DFT results

Ba₂NbMoO₆ (Pm3̄m) was studied in r2SCAN, where its shear elastic modulus equals 101 GPa and its E-modulus equals 253 GPa.

Experimentally, BN (cubic, F-43m) has a shear modulus of 405 GPa (polycrystal, 298 K). Experimentally, BN (hexagonal, P63/mmc) has a Young's modulus of 33.8 GPa (ceramic, 298 K, hot-pressed, perpendicular to pressing direction). boron nitride (Amm2) was studied in r2SCAN, where its shear elastic modulus equals 65 GPa and its E-modulus equals 163 GPa.

Li₅Fe₄CoAs₅ (P4/n) was studied in r2SCAN, where its shear elastic modulus equals 36 GPa and its E-modulus equals 88 GPa.

Within r2SCAN, SmScRu₂Si₂ (Pmn2₁) is found to have a shear elastic modulus of 54 GPa and an E-modulus of 143 GPa.

Li₂BeGeO₄ (Pc) was studied in r²SCAN+rVV10, where its shear elastic modulus equals 68 GPa and its E-modulus equals 170 GPa.

SrAgAs (P63/mmc) was studied in r²SCAN+rVV10, where its shear elastic modulus equals 37 GPa and its E-modulus equals 92 GPa.

FeIrPt2 (I4/mmm) was studied in r2SCAN, where its shear elastic modulus equals 100 GPa and its E-modulus equals 266 GPa.

Within r2SCAN, Co3GaGe2 (P6/mmm) is found to have a shear elastic modulus of 90 GPa and an E-modulus of 224 GPa.